DFT (r2SCAN) predicts that orthorhombic La₂SiSb (space group Cmcm, No. 63) has a density of 5.68 g/cm³, an energy relative to competing phases of 101 meV per atom, a cohesive energy of 4.84 eV atom⁻¹ and a DOS at the Fermi level of 0.60 per eV per atom.
hybrid DFT (HSE06) predicts that cubic Mg₆B₁₄O₂₆(SO₄) (space group F23, No. 196) has a theoretical band gap of 6.59 eV.
DFT (r2SCAN) gives triclinic SrLa₇Cr₄Ru₄O₂₄ (space group P1, No. 1) a density of 7.05 g/cm³, an energy relative to competing phases of 21 meV per atom, a cohesive energy of 6.16 eV atom⁻¹ and a DOS at the Fermi level of 0.07 per eV per atom.
DFT (r2SCAN) gives monoclinic Li₄MgN₂ (space group C2/m, No. 12) a density of 1.80 g/cm³, an energy relative to competing phases of 37 meV per atom and a cohesive energy of 3.06 eV atom⁻¹.
r²SCAN+rVV10, with faces that a learned potential relaxed and DFT didn't predicts that tetragonal LaInSb (space group P4/nmm, No. 129) has an E_f (5 nm NP, from slabs relaxed by MLIP, not DFT) of -0.800 eV atom⁻¹.
DFT (r2SCAN) predicts that orthorhombic VWNi₂B₂ (space group Pmn2₁, No. 31) has a ΔHf of -0.49 eV atom⁻¹.
r²SCAN+rVV10 predicts that the (001) surface of BaAg2SiS4 (space group I-42m) (remark: may be polar) has a surface energy γ of 0.90 J/m^2.
HSEsol gives triclinic PbLa₇GaAl₇O₂₄ (space group P1, No. 1) a ΔHf of -3.27 eV atom⁻¹.
the study of doping limits (r²SCAN, against HSE06's band edges) predicts that orthorhombic Ba₅Hf₃C₂O₁₀ (space group Pmma, No. 51) has a p-type pinning energy relative to the VBM of 3.36 eV.
DFT (r2SCAN) gives tetragonal PbO₂ (space group I4₁/amd, No. 141) an average surface energy of the equilibrium crystal shape of 0.64 J/m^2, a dominant facet family's share of the equilibrium crystal shape (ECS) area of 88 %, a degree of flatness of the equilibrium particle shape of 1, an elongation of the Wulff shape of 1.43, a sphericity of the Wulff shape of 0.87 and a formation energy of a 5-nanometer particle of -0.799 eV atom⁻¹.
r²SCAN+rVV10 gives cubic U₃Ni₃Sb₄ (space group I-43d, No. 220) (remark: the magnetic order is undecided) a site magnetic moment (max.) of 2.04 μ_B, a magnetic polarization J of 0.11 T and an energetic preference for ferromagnetism over the lowest-lying alternative ordering of -4 meV per magnetic atom.
r²SCAN+rVV10 predicts that Cs3CaSn2Br9 (space group Pnma) has an atomic volume of 35.7 Å3/atom.
DFT (r2SCAN) predicts that tetragonal Hg₈Ir₈O₂₇ (space group P-4m2, No. 115) has a bulk modulus K of 177 GPa.
DFT (r2SCAN) predicts that CsSc22C17 (space group P-1) has a density of 3.50 g/cm³, a cohesive energy of 5.98 eV atom⁻¹ and a DOS at the Fermi level of 0.369 per eV per atom.
HSE06+D3 predicts that orthorhombic ZnI₂ (space group Ibam, No. 72) has a total magnetic moment per atom of 0.00 μ_B/atom.
DD-RSH-CAM with spin-orbit coupling gives Zn2Ge2AsP3 (space group C2) a theoretical band gap of 1.76 eV.
hybrid DFT (HSE06) gives monoclinic Cs₃BS₃ (space group P2₁/c, No. 14) a theoretical Eg^dir of 3.64 eV and a theoretical SOC-corrected band gap of 3.59 eV.
DFT (r2SCAN) gives tetragonal Mn₂Fe₈Hg₃ (space group P-4m2, No. 115) (remark: the magnetic order is undecided) a total magnetic moment per atom of 0.00 μ_B/atom.
DFT (r2SCAN) predicts that Ni2RhO4 (space group Imma) has a density of 6.58 g/cm³, an energy relative to competing phases of 29 meV per atom, a cohesive energy of 4.78 eV atom⁻¹ and a DOS at the Fermi level of 0.23 per eV per atom.
r²SCAN+rVV10 gives hexagonal LuCdAsSe (space group P6₃mc, No. 186) a bulk modulus K of 68 GPa.
r²SCAN+rVV10 predicts that LiCuIn2S4 (space group I-4) has a theoretical band gap of 1.16 eV.
DFT (r2SCAN) gives a neutral Va_Ge center in tetragonal GeS₂ (space group I-42d, No. 122) (Ge-rich) a defect formation energy of 3.37 eV.
DFT (r2SCAN) gives orthorhombic PdInSb (space group Cmce, No. 64) a density of 8.69 g/cm³, an energy relative to competing phases of 95 meV per atom, a cohesive energy of 3.36 eV atom⁻¹ and a DOS at the Fermi level of 0.43 per eV per atom.
r²SCAN+rVV10 gives Ge3Si2 (space group P41212) a shear modulus of elasticity of 54 GPa and an elastic modulus (E) of 132 GPa.
r²SCAN+rVV10 gives monoclinic HgIn₂(P₂S₆)₂ (space group P2, No. 3) a density of 3.62 g/cm³, an energy relative to competing phases of 6 meV per atom and a cohesive energy of 3.44 eV atom⁻¹.
r²SCAN+rVV10 gives monoclinic Ta₂NiS₆ (space group C2/m, No. 12) a density of 5.94 g/cm³, an energy relative to competing phases of -6 meV per atom, a cohesive energy of 5.43 eV atom⁻¹ and a DOS at the Fermi level of 0.13 per eV per atom.
DFT (r2SCAN) predicts that hexagonal TlBiS₂ (space group P6₃/mmc, No. 194) has a theoretical band gap of 0.79 eV. Experiment gives TlBiS2 (R-3m) a band gap of 0.4 eV.
the study of a defect (r²SCAN+rVV10, along one configuration coordinate) predicts that a Te_I center in triclinic ordered Al₂PI₁.₆₂₅Br₁.₃₇₅ (space group P1, No. 1) has a Huang–Rhys parameter S of the defect center of 9.3 and a width of the acceptor-related luminescence band at room temperature of 0.33 eV.
r²SCAN+rVV10 gives triclinic ordered PbMg₀.₅Zn₃.₅SnO₄ (space group P1, No. 1) a ΔHf of -1.35 eV atom⁻¹.
DFT (r2SCAN) gives MgAl3 (space group P63/mmc) a density of 2.53 g/cm³, an energy relative to competing phases of 39 meV per atom, a cohesive energy of 3.09 eV atom⁻¹ and a DOS at the Fermi level of 0.39 per eV per atom.
r²SCAN, with faces that a learned potential relaxed and DFT didn't predicts that monoclinic SrRh₃O₆ (space group C2/m, No. 12) (face: (1 5 0)) has an E_f (5 nm NP, from slabs relaxed by MLIP, not DFT) of -1.252 eV atom⁻¹.
DFT (r2SCAN) predicts that tetragonal ZrNbC₂ (space group I4₁/amd, No. 141) has a density of 7.15 g/cm³, an energy relative to competing phases of 19 meV per atom, a cohesive energy of 7.65 eV atom⁻¹ and a DOS at the Fermi level of 0.28 per eV per atom.